formula & symmetry & method & interband imaginary permittivity ε″ at 3 eV & interband imaginary permittivity ε″ at 5 eV \\
\hline
Mn$_2$Pd$_3$Pt & Cmmm & DFT (r2SCAN) & 15 & 5.5 \\